Br2 Pb2 Se1 (R-3m), -3.6% uniaxial strain along [1-100], other dimensions held | rev-vdW-DF2 | electron effective mass 0.25 electron masses